Crystal & Symmetry & Method & Mean electronic relative permittivity & Long-wavelength refractive index (mean over directions) \\
\hline
NaIn$_{2}$ClBr$_{2}$ & I4/mmm & r²SCAN & 4.665 & 2.160 \\